DFT results

Mg2O6SiTi in R3, no. 146 was studied in GGA-PBE (remark: doubtful: it includes the strain energy of another functional's geometry), where its mixing enthalpy with respect to R3c MgSiO3 and R3c MgTiO3 equals -4.160 meV atom⁻¹.